Crystal & Symmetry & System & Method & Remark & Result \\
\hline
AuCd-type MoIr & - & -3% axial strain in the [001] direction & r²SCAN & - & near-Fermi-level density of states (DOS, window half-width ≈ 0.2 eV) 0.620 states/eV per atom; mean Fermi velocity ⟨v$_{F}$⟩ 6.191 10⁵ m/s; σ$_{uniaxial}$ (tensile > 0) -16.35 GPa \\
CaCuGe & P-6m2 & on the lattice of SrCuGe & HSE06 & - & near-Fermi-level density of states (DOS, window half-width ≈ 0.2 eV) 0.430 states/eV per atom; mean Fermi velocity ⟨v$_{F}$⟩ 6.929 10⁵ m/s \\
Ta$_{2}$CrRu & Fm-3m, No. 225 & in the Ta$_{2}$WRu lattice & LDA & - & near-Fermi-level density of states (DOS, window half-width ≈ 0.2 eV) 0.321 states/eV per atom; mean Fermi velocity ⟨v$_{F}$⟩ 4.354 10⁵ m/s; largest atomic spin magnetic moment 0.000 μ_B \\
MgCuPdZn & F-43m, No. 216 & - & r²SCAN & - & near-Fermi-level density of states (DOS, window half-width ≈ 0.2 eV) 0.310 states/eV per atom; mean Fermi velocity ⟨v$_{F}$⟩ 11.08 10⁵ m/s; direction-averaged Drude plasma frequency 8.630 eV; product of resistivity and electron mean free path, averaged over directions 7.663 10⁻¹⁶ Ω m² \\
SrCa$_{2}$LaRu & P4/mmm, No. 123 & - & GGA-PBEsol & - & near-Fermi-level density of states (DOS, window half-width ≈ 0.2 eV) 0.838 states/eV per atom; Hill shear modulus 17.53 GPa; Young's modulus (Voigt–Reuss–Hill average) 44.72 GPa; elastic stiffness c11 53.59 GPa; elastic stiffness c12 12.34 GPa; elastic stiffness c13 22.04 GPa \\
rock-salt ZrC & Fm-3m & -3% biaxial strain in the (110) plane & MS-PBEl & - & near-Fermi-level density of states (DOS, window half-width ≈ 0.2 eV) 0.139 states/eV per atom; strain energy per atom 39.64 meV per atom; mean biaxial stress (tension positive) -16.63 GPa \\
Y$_{2}$Cu$_{3}$Zn & Cm, No. 8 & - & HSE06 & - & near-Fermi-level density of states (DOS, window half-width ≈ 0.2 eV) 0.528 states/eV per atom \\
LuLaC$_{2}$ & R-3m, No. 166 & - & r2SCAN+rVV10 & - & near-Fermi-level density of states (DOS, window half-width ≈ 0.2 eV) 1.202 states/eV per atom \\
CaFe$_{2}$Si$_{2}$ & I4/mmm, No. 139 & -1% axial strain in the [100] direction & GGA-PBEsol & - & near-Fermi-level density of states (DOS, window half-width ≈ 0.2 eV) 0.820 states/eV per atom; near-E$_{F}$ spin polarization -44.53 %; largest atomic spin magnetic moment 0.765 μ_B; strain energy per atom 0.744 meV per atom; σ$_{uniaxial}$ (tensile > 0) -1.569 GPa \\
VRh & Pm-3m, No. 221 & in the VCo lattice & MS-B86bl & - & near-Fermi-level density of states (DOS, window half-width ≈ 0.2 eV) 1.026 states/eV per atom; mean Fermi velocity ⟨v$_{F}$⟩ 4.252 10⁵ m/s; near-E$_{F}$ spin polarization 54.22 %; largest atomic spin magnetic moment 1.280 μ_B \\
IrNi$_{2}$InB & P4/mmm, No. 123 & - & LDA (VWN) & - & near-Fermi-level density of states (DOS, window half-width ≈ 0.2 eV) 0.522 states/eV per atom \\
TiMoS$_{3}$Se & Cm, No. 8 & in the TiZrS$_{3}$Se lattice & r²SCAN & - & near-Fermi-level density of states (DOS, window half-width ≈ 0.2 eV) 0.303 states/eV per atom; near-E$_{F}$ spin polarization 98.91 %; largest atomic spin magnetic moment 1.551 μ_B \\
WIr & P4/mmm, No. 123 & - & r²SCAN & - & near-Fermi-level density of states (DOS, window half-width ≈ 0.2 eV) 0.396 states/eV per atom; mean Fermi velocity ⟨v$_{F}$⟩ 8.431 10⁵ m/s; direction-averaged Drude plasma frequency 7.372 eV; basal-plane Drude plasma energy ħω_p 7.648 eV; ω$_{p}$ ∥ c 6.788 eV; product of resistivity and electron mean free path, averaged over directions 8.280 10⁻¹⁶ Ω m² \\
NbTiGeSi$_{3}$ & C2, No. 5 & in the HfTiGeSi$_{3}$ lattice & HISS & - & near-Fermi-level density of states (DOS, window half-width ≈ 0.2 eV) 0.202 states/eV per atom \\
ReSeTe & P3m1, No. 156 & in the CrSeTe lattice & LDA & - & near-Fermi-level density of states (DOS, window half-width ≈ 0.2 eV) 0.956 states/eV per atom; mean Fermi velocity ⟨v$_{F}$⟩ 2.272 10⁵ m/s; near-E$_{F}$ spin polarization 60.62 %; largest atomic spin magnetic moment 0.819 μ_B \\
ordered Nb2CSe0.5S0.5Te & Cm & - & vdW-DF-cx & - & near-Fermi-level density of states (DOS, window half-width ≈ 0.2 eV) 0.173 states/eV per atom \\
Si$_{2}$GeSn & P3m1, No. 156 & -3% (10-10) biaxial strain, out-of-plane dimension fixed & GGA-PBEsol & - & near-Fermi-level density of states (DOS, window half-width ≈ 0.2 eV) 0.155 states/eV per atom; mean Fermi velocity ⟨v$_{F}$⟩ 4.378 10⁵ m/s; direction-averaged Drude plasma frequency 1.868 eV; product of resistivity and electron mean free path, averaged over directions 64.31 10⁻¹⁶ Ω m²; strain energy per atom 23.72 meV per atom; mean biaxial stress (tension positive) -5.673 GPa \\
RuCuAl & P4/nmm, No. 129 & in the FeCuAl lattice & optB88-vdW & - & near-Fermi-level density of states (DOS, window half-width ≈ 0.2 eV) 0.753 states/eV per atom \\
Ta$_{5}$Au & C2/m, No. 12 & - & GGA-PBEsol & - & near-Fermi-level density of states (DOS, window half-width ≈ 0.2 eV) 0.804 states/eV per atom; Hill shear modulus 67.81 GPa; Young's modulus (Voigt–Reuss–Hill average) 184.0 GPa; ν$_{H}$ 0.357; polycrystalline P-wave velocity 4.185 km s⁻¹; v$_{t}$ (polycrystal) 1.974 km s⁻¹ \\
Rh$_{2}$CuZn$_{3}$ & Cmmm, No. 65 & in the Rh$_{2}$AgZn$_{3}$ lattice & HSE06 & - & near-Fermi-level density of states (DOS, window half-width ≈ 0.2 eV) 0.130 states/eV per atom \\
Co1 Ga1 La2 Sb1 & P4/mmm & - & r2SCAN+rVV10 & - & near-Fermi-level density of states (DOS, window half-width ≈ 0.2 eV) 0.421 states/eV per atom \\
VTa$_{2}$B$_{2}$ & P4/mbm, No. 127 & - & r2SCAN-L & - & near-Fermi-level density of states (DOS, window half-width ≈ 0.2 eV) 0.315 states/eV per atom \\
Rh$_{2}$CdMg$_{3}$ & Cmmm, No. 65 & - & GGA-PBEsol & - & near-Fermi-level density of states (DOS, window half-width ≈ 0.2 eV) 0.434 states/eV per atom \\
VTaCSe2 & P3m1 & +1.5% biaxial strain in the (11-20) plane & rVV10 & - & near-Fermi-level density of states (DOS, window half-width ≈ 0.2 eV) 0.255 states/eV per atom; strain energy per atom 3.671 meV per atom; mean biaxial stress (tension positive) 2.245 GPa \\
GaBAsSb & Pmm2, No. 25 & - & r²SCAN & - & near-Fermi-level density of states (DOS, window half-width ≈ 0.2 eV) 0.028 states/eV per atom \\
TiIr$_{7}$ & Fm-3m, No. 225 & biaxial ε$_{∥}$ = -1%, (001) plane & r2SCAN+SOC & - & near-Fermi-level density of states (DOS, window half-width ≈ 0.2 eV) 0.611 states/eV per atom; strain energy per atom 5.725 meV per atom; mean biaxial stress (tension positive) -6.588 GPa \\
BaZn$_{2}$SiGe & Imm2, No. 44 & - & LDA & - & near-Fermi-level density of states (DOS, window half-width ≈ 0.2 eV) 0.245 states/eV per atom \\
PdAuIn2 & P-3m1 & - & r²SCAN & - & near-Fermi-level density of states (DOS, window half-width ≈ 0.2 eV) 0.406 states/eV per atom; mean Fermi velocity ⟨v$_{F}$⟩ 9.548 10⁵ m/s; direction-averaged Drude plasma frequency 7.509 eV; basal-plane Drude plasma energy ħω_p 8.297 eV; ω$_{p}$ ∥ c 5.607 eV; product of resistivity and electron mean free path, averaged over directions 10.04 10⁻¹⁶ Ω m² \\
Ge2Sb2O & Cmc21 & - & LDA & doubtful: it relaxed to a cell whose proportions differ from the given one's by over 8% & near-Fermi-level density of states (DOS, window half-width ≈ 0.2 eV) 0.175 states/eV per atom \\
RuIr & P4/nmm, No. 129 & in the RuNi lattice & HSE06 & - & near-Fermi-level density of states (DOS, window half-width ≈ 0.2 eV) 0.621 states/eV per atom; mean Fermi velocity ⟨v$_{F}$⟩ 8.728 10⁵ m/s \\
LaAuGa2 & R-3m & -1.5% biaxial strain in the (0001) plane & r²SCAN & - & near-Fermi-level density of states (DOS, window half-width ≈ 0.2 eV) 0.443 states/eV per atom; mean Fermi velocity ⟨v$_{F}$⟩ 6.106 10⁵ m/s; strain energy per atom 5.440 meV per atom; mean biaxial stress (tension positive) -2.733 GPa \\
kotulskite (PdTe) & P63/mmc & +0.5% biaxial strain in the (0001) plane & TPSS & - & near-Fermi-level density of states (DOS, window half-width ≈ 0.2 eV) 0.522 states/eV per atom; mean Fermi velocity ⟨v$_{F}$⟩ 5.783 10⁵ m/s; strain energy per atom 0.518 meV per atom; mean biaxial stress (tension positive) 0.820 GPa \\